Computed values

ωB97X-D3(BJ) predicts that the reactant complex of the gas-phase oxidative addition Co(CO)2(NO) + HBr → CoHBr(CO)2(NO) (singlet) (remark: spin-contaminated) has a relative entropy at 298 K and 1 bar (vs. separated reactants) of -124.6 J/(mol K), a Hirshfeld charge of the first reactant fragment of -0.21 e and a magnitude of the summed atomic spin populations of the first reactant of 0.02.
binary-encounter-Bethe (BEB) theory on G0W0 levels//ωB97X-D3(BJ) gives gaseous Pt(CO)2(py) (name: dicarbonyl(pyridine)platinum) (remark: not checked against measurements) a peak total electron-impact ionisation cross-section of 27.2 Å² and an electron ionization (EI) cross-section peak energy of 78 eV.
RPBE on rescaled r2SCAN geometries predicts that a free-standing [001] nanowire (d = 1.72 nm) of copper dialuminide (I4/mcm) (78 atoms per repeat, as Al52Cu26, 300 K, current along the wire) (remark: not checked against measurements) has a ballistic conductance at E − EF = -0.2 eV of 14.2 G₀ and a ballistic conductance at E − EF = +0.2 eV of 12.9 G₀.
HSE06 (partly with r2SCAN force constants) + T-matrix and Boltzmann transport gives a substitutional Br impurity at the O site (Br_O) in wurtzite zinc monoxide (charge +1, no free-carrier scattering, 1e20 defects/cm³, averaged over directions) (remark: the same calculation in r2SCAN missed its lab check on dopants that give free carriers; the defect's scattering is probably a little low) a lattice thermal conductivity at 300 K with defect scattering from force-constant changes only of 39.8 W/mK.
DD-PBE0 on HSE06 geometries predicts that a Be–Ti defect pair (Be_Al–Ti_Al) in w-aluminium nitride (charge -1, spin 1/2, about Cs symmetry, nucleus: Be with 4 N at 1.81 to 1.88 Å, part of the defect, 2.86 Å from the atom with the most spin) has an isotropic part of the beryllium-9 hyperfine coupling tensor of 0.28 MHz, a ⁹Be anisotropic hyperfine parameter b (A∥ = a + 2b) of -0.43 MHz, a beryllium-9 nuclear quadrupole coupling constant (NQCC) of -0.27 MHz and a Voronoi spin population of the atom of 0.002 electrons.
rev-vdW-DF2 predicts that Mg_Si in TiSi(210) (Si/Ti-terminated, site depth 0.7 Å) (axes b < c < a, Mg relaxes off the site) has a vertical position of Mg above the clean surface's outermost atoms of 0.91 Å, an off-centre displacement of the magnesium atom of 1.59 Å, a distance from the magnesium atom to its nearest silicon neighbor of 2.62 Å, a distance from the magnesium atom to its nearest titanium neighbor of 2.86 Å, a partial charge on Mg from Bader analysis of 0.83 e and a max. host atom displacement of 0.08 Å.
HSE06 predicts that an O vacancy holding one H (charge 0; as H on metal; the missing O was bonded to 2 In and 2 Ga; nearest metals Ga at 2.0 Å, In at 2.1 Å, Ga at 2.2 Å, In at 2.2 Å and Zn at 3.4 Å) in amorphous In-Ga-Zn oxide (In:Ga:Zn = 2:3:1) (remark: not checked against measurements; a learned potential made the glass; it may ionize in a larger cell) has an energy relative to the average of the two neighboring charge states (positive if this form is never stable) of 0.29 eV.
PBEsol on HSE06 geometries gives a La–Nb defect pair (La_Zr–Nb_Zr) in m-zirconium(IV) oxide (charge -1, spin 1/2, about C1 symmetry, nucleus: O with 1 Nb at 1.98 Å, 1 Zr at 2.01 Å and 1 La at 2.27 Å, 1.98 Å from the atom with the most spin) a ¹⁷O isotropic hyperfine coupling constant of 1.59 MHz, a ¹⁷O dipolar hyperfine coupling T (A∥ = a_iso + 2T) of -1.50 MHz, a ¹⁷O CQ of 2.04 MHz and a Voronoi spin population of the atom of 0.012 electrons.
r2SCAN+rVV10 predicts that the band of the C-H stretch of CH bonded to two C and Hf (10 modes per cell) at the reacting site after the step O-H* + HfCp2Me2 → O-Hf(C5H5)2Me* + CH4 on α-cristobalite SiO2(101) surface with 4.9 single silanol groups per nm² (1.6 nm² cell) (remark: the product may have lower forms) has a mean bond length ⟨r⟩ of the stretching bonds of 1.081 Å and a bond-parallel Cartesian force constant k∥ between the two bonded atoms of 33.7 eV/Å².
r2SCAN-D4/SMD//B3LYP-D4 gives H2PO4⁻ attack on a Si(OSiH3)3-OSiH3 cluster representing SiO2 with Si–O bond rupture in aqueous medium (3 further explicit waters, etchant at 1 mol/L, associative path) (remark: this method missed its lab check) a ΔG(separated reactants → reactant complex) at 25 °C of 26.5 kJ mol⁻¹, a ΔG‡(TS1) vs. separated reactants (Si–O formation, 25 °C) of 58.3 kJ mol⁻¹, a Gibbs energy of the addition intermediate at 25 °C measured from the isolated reactants of 34.8 kJ mol⁻¹, a ΔG(separated reactants → TS2) for Si–O bond cleavage with transfer of hydrogen at 25 °C of 53.6 kJ mol⁻¹ and a Gibbs free energy of the product complex relative to the separated reactants at 25 °C of 15.5 kJ mol⁻¹.
LAK on r2SCAN geometries predicts that an O atom (bonded to 3 Ga at 1.81 to 1.98 Å) in amorphous Ga2O3 (defect-free, quenched sample 5) (remark: such values missed their lab check; a learned potential made the glass) has a ¹⁷O quadrupole coupling constant (C_Q) of 5.49 MHz.
RPBE on rescaled r2SCAN geometries predicts that (111) cleavage through a layer of substitutional Ag on Rh sites in elemental rhodium (Fm-3m) (4.0 Ag per nm² or 1 per 4 primitive cells of the plane, neutral cell, cut between atomic planes 2.19 Å apart) (remark: the same calculation in r2SCAN missed its lab check; may be of another magnetic state) has an E_seg per Ag atom (bulk → relaxed cleavage surface, negative values weaken cohesion) of -1.01 eV and a relative change in relaxed work of separation with respect to the pure crystal of -17.2 %.
rev-vdW-DF2 gives Si2H6* on Si-terminated CoSi2(111) at a preadsorbed Cp coverage of 2.7 nm⁻² (1.49 nm² cell) (remark: this method missed its lab check on clean surfaces; the search may have missed a lower arrangement of the layer; the clean surface's cell may differ in width) an E_ads − E_ads(clean surface), positive if weaker of -0.02 eV.
r2SCAN ΔSCF on r2SCAN+rVV10 geometries predicts that an O atom (bonded to C, and to Pd of the surface; accepting an H bond from O) of intact adsorbed hexafluoroacetylacetone (enol) on bare Pd(111) slab (coverage 0.95 per nm²) (remark: not checked against measurements) has a core-level O 1s binding-energy shift (relative to O bonded to C in gaseous Hhfac, after adding the adsorbate-free surface's work function) of -3.37 eV, an initial-state part of the O 1s shift (relative to O bonded to C in gaseous Hhfac, after adding the adsorbate-free surface's work function) of -0.17 eV and a final-state (screening) part of the O 1s shift (relative to O bonded to C in gaseous Hhfac, after adding the adsorbate-free surface's work function) of -3.20 eV.
r2SCAN+rVV10 gives the reaction O-H* + Si2Cl6 → O-Si(SiCl3)Cl2* + HCl (first ligand exchange; SiCl3 = trichlorosilyl) on GaAs(110) with OH on every surface Ga and H on every surface As, one per atom (1.35 nm² cell) a change in activation energy on including ZPE, with the adsorbed state as the initial state of -0.14 eV, a zero-point vibrational energy (ZPVE) correction to the TS energy, relative to the separated reactants of 0.04 eV, a ZPE contribution to the adsorption energy of the precursor state before reaction of 0.05 eV and a zero-point vibrational energy (ZPVE) correction to the reaction energy between separated reactants and separated products of -0.09 eV.
PBEsol ΔSCF on r2SCAN+rVV10 geometries gives a surface Ta atom (bonded to 10 Ta, and to 2 Cl of the adsorbate; 0.1 Å above the adsorbate-free surface's top heavy atom) beside the adsorbed product of the step HfCl4 → HfCl3* + Cl* on bare Ta(110) slab (coverage 0.81 per nm²) (remark: its lab check passed, but had no case like this; the product may have lower forms) a BE(Ta 4f7/2) relative to the Fermi edge with single-line experimental calibration of 22.26 eV and a Ta 4f7/2 binding energy shift relative to the substrate peak of 0.70 eV.
ωB97M-V/SMD//B3LYP-D4 with no outer waters predicts that the aqueous conversion of [WF3(OH)2(H2O)]⁻ (octahedral, triplet) to [WOF3(H2O)2]⁻ (octahedral, singlet) (balanced by liquid water) (remark: not checked against measurements; a species may have a lower form) has a standard Gibbs energy change (ΔG°, 25 °C) of 50.9 kJ mol⁻¹.
binary-encounter-Bethe (BEB) theory on G0W0 levels//ωB97X-D3(BJ) predicts that gaseous MoCpBr (name: bromo(cyclopentadienyl)molybdenum) (remark: not checked against measurements) has a total electron ionization cross section at 50 eV of 22.3 Å², a total electron ionization cross section at 70 eV of 22.9 Å², a total electron ionization cross section at 100 eV of 21.8 Å², a total electron ionization cross section at 200 eV of 16.9 Å², a total electron ionization cross section at 500 eV of 9.72 Å² and a total electron ionization cross section at 1000 eV of 5.85 Å².
r²SCAN gives an added Pd atom in tantalum(III) nitride (P-6m2) (having taken the site of one N, which it pushed off) a q_Bader(Pd) of -0.80 e, a μ(Pd) of 0 μB, a relaxation volume ΔV_rel of 25.4 Å3, a d_min(Pd-N) of 2.02 Å and a d_min(Pd-Ta) of 2.39 Å.
r2SCAN+rVV10 gives the band of the rock of CH3 bonded to C (mixed with the twist of CH2 bonded to Al and C; wag of CH2 bonded to Al and C; the lower in wavenumber of 2 such; 4 modes per cell) at the reacting site after the step O-H* + AlEt3 → O-AlEt2* + C2H6 on hydroxylated m-HfO2(-111) with 2.3 terminal and 2.3 bridging OH groups per nm² (1.3 nm² cell) (remark: such values missed their lab check in r2SCAN+rVV10; the product may have lower forms) a ν̃_harm of the band's lowest-wavenumber component of 888 cm^-1, an upper end of the band's harmonic frequency range of 965 cm^-1, a harmonic vibrational frequency for an electric field normal to the surface of 958 cm^-1 and an ω_harm (E ∥ surface) of 941 cm^-1.
LDA predicts that a rutile TiO2 supercell (16 formula units) containing 2 interstitial H plus 1 Pb substituting for Ti (lowest arrangement found, stress-free, space group P1, the ideal rutile cell's axes a ≤ b) (remark: the same calculation in r2SCAN+rVV10 missed its lab check; the rutile cell can't hold a distortion that may lower it; undoped rutile TiO2 comes out much too soft) has an a-axis soft-mode frequency of 68 cm^-1, a soft phonon frequency for polarization along b of 189 cm^-1 and a frequency of the soft mode polarized along c of 84 cm^-1.
r2SCAN+rVV10 gives Mg:Hf0.5Zr0.5O2 in the antipolar Pbca phase, 6.25 cation% Mg, with compensating V_O on 3.12% of O sites (clamped to the polar phase's (001) plane at -2% biaxial strain, in its own lowest orientation, one quasi-random Hf15Zr15Mg2O62 cell) a volume per cation of 33.01 Å3 and an average biaxial film stress σf (compressive negative) of -1.6 GPa.
r2SCAN ΔSCF gives a Zn atom (neighbours O at 1.99, 2.05, 2.06 and 2.07 Å; H at 1.82 Å; nearest metal Zn at 2.89 Å; 1.82 Å from the defect) at interstitial H (charge -1; as H on metal; nearest metals Zn at 1.8 Å, In at 2.0 Å, Zn at 2.8 Å, Zn at 3.0 Å and In at 3.0 Å) in amorphous indium-zinc oxide (1:2 In:Zn) (remark: not checked against measurements; a learned potential made the glass; usually not the lowest form at this charge; without the cell's charged background, about 0.2 eV higher per unit of positive charge) a Zn 2p core-level shift (CLS) from the mean Zn binding energy in the pristine film of -0.28 eV.
ωB97M-V/SMD//B3LYP-D4 predicts that the aqueous cleavage of the Si-O bond of SiF3-OHf(OH)3 (a cluster model of a silicate of Hf) by acid hydrolysis with H3O⁺ (3 further explicit waters, etchant at 1 mol/L, associative path) (remark: this method missed its lab check; includes the metal's uptake of water; the metal may hold too few waters; forms with a further bridge, which can be much lower, were left out) has a ΔG(separated reactants → reactant complex) at 25 °C of -56.4 kJ mol⁻¹, a Gibbs free energy of the first transition state (Si-O bond formation and H transfer) relative to the separated reactants at 25 °C of -35.8 kJ mol⁻¹, a Gibbs free energy of the first intermediate (adduct) relative to the separated reactants at 25 °C of -49.3 kJ mol⁻¹, a ΔG(separated reactants → TS2) at 25 °C with 2 H transfers in TS2 of -10.8 kJ mol⁻¹, a free energy of intermediate 2 (an adduct) with respect to the isolated reactants at 25 °C of -35.9 kJ mol⁻¹ and a Gibbs free energy of TS3 (Si-O bond cleavage) relative to the separated reactants at 25 °C of -20.0 kJ mol⁻¹.
transition-state theory on r2SCAN+rVV10 with RPBE's prefactor gives a single In adatom at a close-packed step of fcc Co(100) (remark: this method missed its lab check on barriers; the program warned about an electronic state) an adatom jump rate per path on the terrace at 25 °C of 2.9e+07 s⁻¹, an adatom jump rate per path on the terrace at 100 °C of 2.6e+08 s⁻¹, an adatom jump rate per path on the terrace at 250 °C of 3.4e+09 s⁻¹ and an adatom jump rate per path on the terrace at 400 °C of 1.4e+10 s⁻¹.
r2SCAN on HSE06 geometries predicts that B on C's site next to N on C's site in C (Fd-3m) (charge -1, spin 1/2, about Cs symmetry, nucleus: C with 3 C at 1.48 Å, with the most spin) has a Voronoi spin population of the atom of 0.517 electrons.
rev-vdW-DF2 predicts that atomic Si adsorbed on Si-terminated PtSi(011) (axes b < a < c) precovered with 15.8 Si per nm² (1.58 nm² cell) (remark: the search may have missed a lower arrangement of the layer) has a net adsorbate charge (Bader partitioning of the electron density) of 0.23 e, a work function change upon adsorption, ΔΦ of -0.02 eV and a highest harmonic vibrational frequency of the adsorbate of 299 cm^-1.
BEEF-vdW on rescaled rev-vdW-DF2 geometries predicts that F in-diffusion at Si-terminated TaSi2(10-12) (the most weakly bound atom of an adsorbed layer of 4.9 F atoms/nm² (5 per cell), with the others left on the surface, from its most stable site on the surface to that up to 2.15 Å deep) (remark: not checked against measurements) has an overall activation energy (no ZPE) of 3.87 eV.
HSE06 on r2SCAN geometries gives an In atom (bonded to 4 O; 3.01 Å from the defect) at an O vacancy holding one H (charge +1; as H on metal; the missing O was bonded to 2 In and 2 Zn; nearest metals Zn at 2.2 Å, Zn at 2.3 Å, In at 2.3 Å, In at 2.6 Å and In at 3.0 Å) in amorphous indium-zinc oxide (2:1 In:Zn) (remark: such values missed their lab check, which had only other elements; a learned potential made the glass) a ¹¹⁵In quadrupolar coupling constant C_Q of -223 MHz.
r2SCAN on r2SCAN+rVV10 geometries predicts that a substrate-free film with 6 layers of cations cut parallel to (001) from a theta-phase Al2O3 crystal (C2/m) (indexed on a 11.8 × 2.9 × 5.6 Å cell, 2×1 cell, with 1 × (O replaced by 2 F) on each face per 34 Å² cell) (remark: not checked against measurements) has a substitution energy per O replaced with 2 F, relative to the clean slab, with HF as reactant and H2O as by-product (negative if exothermic) of -2.657 eV.
RPBE//r2SCAN+rVV10 gives initially bare Ir(100), after adsorbing 10.2 F per nm² (1.18 nm² cell) (remark: r2SCAN+rVV10 missed its lab check on level shifts) a WF of 6.29 eV and a ΔΦ relative to the unmodified surface of 0.89 eV.
r2SCAN + defect scattering theory predicts that the rearranged defect that replaces one Cu with Cl in Cu2Al3 (P-3m1) (remark: not checked against measurements; less reliable, as a host atom has left its site) has a Δρ0,avg/c in the dilute limit of 34.0 μΩ cm per at.%, a specific residual resistivity along the a axis (dilute limit) of 31.6 μΩ cm per at.% and a residual resistivity increase per at.% of defects along [001], dilute limit of 38.6 μΩ cm per at.%.